DFT results

Task: estimate the rev-vdW-DF2 result for adsorbed Ta(CH3OH)(CH3O)4N on ε-TaN(10-11) (N termination) (remark: some starts fell apart, so it may be short-lived).
Answer: nearest-neighbour distance from adsorbate Ta to surface Ta 3.18 Å, shortest O-Ta distance (adsorbate O, surface Ta) 2.10 Å, shortest N-Ta distance (adsorbate N, surface Ta) 2.03 Å, longest Ta-O bond length in the adsorbate 2.22 Å, longest C-O bond length in the adsorbate 1.44 Å and internal Ta-N bond length of the adsorbate 1.90 Å

Task: estimate the rev-vdW-DF2 result for Ta(CH3)3Cl2/Si-terminated TaSi2(10-12) with an Ta precoverage of 17.7 nm⁻² (periodic surface cell of 1.53 square nanometres) (remark: the surface itself rearranges; it may split as it lands; the layer has a lower arrangement that the search missed).
Answer: nearest-neighbour distance from adsorbate Ta to surface Ta 2.71 Å, shortest C-Ta distance (adsorbate C, surface Ta) 2.26 Å, shortest H-Ta distance (adsorbate H, surface Ta) 2.03 Å, shortest Cl-Ta distance (adsorbate Cl, surface Ta) 2.42 Å, longest Ta-C bond length in the adsorbate 2.58 Å and internal Ta-H bond length of the adsorbate 2.15 Å